DFT results

r2SCAN run on CsHf2Sb3O12 (R-3c) finished: net spin moment = 0.00 μ_B/atom